Formula	Case	Functional	Remark	ε(+1/0) − E_VBM, Si [eV]
interstitial H near the interface of ZrO2/SiO2 on Si(001)	2.4 Å into the amorphous ZrO2 from interface 2, the first interface of SiO2 with ZrO2, bonded to 1 O at charge +1, bonded to 2 Zr at charge -1	r2SCAN meta-GGA	one site in one model; one charge is only metastable; the H stays a proton, with its electrons on the stack's own atoms; not converged with the cell's size; the same calculation in HSE06 missed its lab check	0.96